Simulation summary

Within DFT-PBEsol, Ti$_{Zn}$ in cubic spinel zinc gallate (1/4 substitution) is found to have a substitution energy E$_{sub}$ of -0.41 eV. As$_{Te}$ (site 1 of 2) in Cu$_{2}$SSiTe$_{3}$Zn [Cm] (1/12 substitution) was studied in DFT-HSE06 (remark: doubtful: the run may have ended in a false, metastable or unconverged electronic or spin state), where its substitution energy E$_{sub}$ equals 1.10 eV.